Formula & System & Method & Remark & Energy of the transition state relative to the neutral passivated site alone and HCl in the gas [eV] \\
\hline
As dangling-bond centre with one As, one Ga and one In neighbour near the interface of Al2O3 and As-terminated In0.5Ga0.5As(001) & 1.4 Å into the In0.5Ga0.5As from interface 2, the lower As-terminated (001) face of In0.5Ga0.5As against Al2O3, total charge 0, reaction: among the atoms of As-H + HCl, a step that breaks As-H, As-H and Ga-As and forms As-As and H-H & RPBE & one path at one site in one model; a more direct path may be much lower; not checked against measurements & 1.69 \\
a Si dangling bond (backed by three Si) near the interface of HfO2 on Si(001) & 0.7 Å into the Si from interface 2, the lower (001) face of Si against HfO2, total charge 0, reaction: among the atoms of Si-H + HCl, a step that breaks Si-H, O-H and Hf-Cl and forms Si-Cl, Hf-Cl, Hf-H and H-H & r2SCAN+rVV10 & one path at one site in one model; a more direct path may be much lower; not checked against measurements & 0.80 \\